First-principles data

Q: What does GGA-PBE give for Li3CrSb2 [I-42d]?
A: The volume is 22 Å³ per atom.

Q: What does r²SCAN give for chromium monogermanide (CrGe) [No. 12]?
A: The volume is 15 Å³ per atom.